{"compound": "Mg4CdTe5", "space_group": "P3m1, #156", "method": "r²SCAN and r²SCAN+rVV10", "highest polar LO phonon frequency [cm-1]": 289}
{"compound": "La6UO12", "space_group": "R-3, #148", "system": "free holes", "method": "r²SCAN + SOC", "remark": "The holes are so heavy that they may hop rather than move in bands, which the calculation assumes", "(PF/τ)_max (300 K) [×10¹⁰ W/(m K² s)]": 14, "(PF/τ)_max (600 K) [×10¹⁰ W/(m K² s)]": 13, "(PF/τ)_max (900 K) [×10¹⁰ W/(m K² s)]": 11}
{"compound": "SrMg2(AsO4)2", "space_group": "P-1", "system": "at 300 K", "method": "r2SCAN", "κL,a [W/m-K]": 3.4, "b-axis lattice thermal conductivity [W/m-K]": 2.1, "κph ∥ c [W/m-K]": 2.5}
{"compound": "Sc4GeSe3", "space_group": "I4/mmm, #139", "method": "r2SCAN", "square root of the per-axis mean-square displacement (MSD) of Sc at 298 K [Å]": 0.088, "square root of the per-axis mean-square displacement (MSD) of Ge at 298 K [Å]": 0.076, "square root of the per-axis mean-square displacement (MSD) of Se at 298 K [Å]": 0.079}